MnGa2O4 (C2/m), (110) surface, 14.3 Å film; DFT-r2SCAN (remark: not the ground state); ionisation energy 4.64 eV
V₂Sn (I4/mmm); HSE12; DOS near E_F (about ±0.2 eV) 0.424 states/eV per atom; average Fermi velocity 4.471 10⁵ m/s
BaScCuSe₃ (010) surface (P2₁/m), 6.0 Å slab; DFT-HSE06; mean nearest-neighbour (NN) spacing 2.568 Å; film thickness t from the outermost nuclear positions 5.181 Å; shortest nearest-neighbor distance 2.351 Å
Ta10W8CoRu (I4/mmm); SevenNet-l3i5 (machine-learned potential); polycrystalline shear wave velocity 1.776 km s⁻¹; elastic Debye temperature θ_D 234.3 K